Calculated properties

[r²SCAN+rVV10] shorted metal-ferroelectric-metal structure of Pca2_1 HfO2(001) with Ti-terminated TiN(111) as top and bottom electrodes, 8 cation planes thick, rock-salt TiN strained to fit the film, abrupt single-domain model, polarization counted from cubic fluorite, with 1 O removed for each outermost cation at its top interface, polarized toward the top interface, planes counted from the interface that the polarization points away from (remark: not checked against measurements): layer-resolved out-of-plane cation–anion polar shift (cation layer 2) = 0.24 Å, layer-resolved out-of-plane cation–anion polar shift (cation layer 3) = 0.25 Å, layer-resolved out-of-plane cation–anion polar shift (cation layer 4) = 0.26 Å, layer-resolved out-of-plane cation–anion polar shift (cation layer 5) = 0.26 Å, layer-resolved out-of-plane cation–anion polar shift (cation layer 6) = 0.25 Å, layer-resolved out-of-plane cation–anion polar shift (cation layer 7) = 0.23 Å